Formula	Symmetry	Method	Calculated least direct gap [eV]
cadmium indium aluminum telluride CdInAlTe4	No. 82	r2SCAN+rVV10	1.30